r²SCAN+rVV10 run on GaTaW₁₁Se₆S₁₈ (#193) finished: theoretical bandgap energy = 1.29 eV
HSE06 with spin-orbit coupling run on RaSnAs2 (I4/mcm) finished: theoretical bandgap energy = 0.07 eV
HSE run on scheelite HfGeO₄ finished: theoretical bandgap energy = 6.21 eV
r²SCAN run on ScNi₂Al (#225) finished: theoretical bandgap energy = 0.00 eV
HSE run on GeSi₇ (#51) finished: theoretical bandgap energy = 0.97 eV
DD-RSH-CAM with spin-orbit coupling run on LiSr2Mg2AlN4 (P21/m) finished: theoretical bandgap energy = 3.87 eV
HSE run on FeO (C2/c) finished: theoretical bandgap energy = 2.06 eV
HSE run on AuSnF9 (P-3) finished: theoretical bandgap energy = 3.37 eV